ordered TiS1.5Te0.5 (P3m1) | r2SCAN+rVV10 | average DOS within approximately ±0.2 eV of the Fermi level: 0.327 states/eV per atom
Cd2Pt2Mg3 (R-3m), cell parameters taken from Mg3Pt2In2 | DFT (r2SCAN) | average DOS within approximately ±0.2 eV of the Fermi level: 0.345 states/eV per atom | VRH shear modulus G: 19.20 GPa | isotropic Young's modulus in the Voigt–Reuss–Hill (VRH) scheme: 53.68 GPa | elastic stiffness c11: 136.4 GPa | elastic stiffness c12: 106.1 GPa | elastic stiffness c13: 52.60 GPa
RuZrTi2N4 (P-6m2), cell parameters taken from Ti2MoRuN4 | WC | average DOS within approximately ±0.2 eV of the Fermi level: 0.568 states/eV per atom
PdIr4Nb5 (P4/mmm) | DFT (r2SCAN) | average DOS within approximately ±0.2 eV of the Fermi level: 0.778 states/eV per atom
Sn4CSi3 (Amm2), (001) biaxial strain, ε∥ = +1%, ε⊥ = 0 | OFR2 | average DOS within approximately ±0.2 eV of the Fermi level: 0.104 states/eV per atom
Al4CuIr5 (P4/mmm), (001) biaxial strain, ε∥ = -1.5%, ε⊥ = 0 | DFT (r2SCAN) | average DOS within approximately ±0.2 eV of the Fermi level: 0.237 states/eV per atom | total energy per atom referenced to zero strain: 11.57 meV atom⁻¹ | half-trace of the in-plane stress tensor (compression negative): -9.533 GPa
AlAg7 (Fmmm) | AM05 | average DOS within approximately ±0.2 eV of the Fermi level: 0.286 states/eV per atom
GaTa2Se2 (R-3m) | rev-vdW-DF2 | average DOS within approximately ±0.2 eV of the Fermi level: 0.448 states/eV per atom